Computed values

bare W(110), surface W atom (bonded to H and 10 W, and to Si of the adsorbate; 0.1 Å above the adsorbate-free surface's top heavy atom; one of 6 alike) beside intact adsorbed trisilylamine, coverage 0.88 per nm² by PBEsol ΔSCF on r2SCAN+rVV10 geometries (remark: its lab check passed, but had no case like this; partly dissociated, with a bond stretched by over 18%; at best metastable, as a reacted form is lower) => W 4f7/2 XPS peak position on a Fermi-referenced binding-energy scale calibrated with one measured line 31.11 eV, binding energy offset of the tungsten 4f7/2 photoemission peak from the substrate's own peak -0.28 eV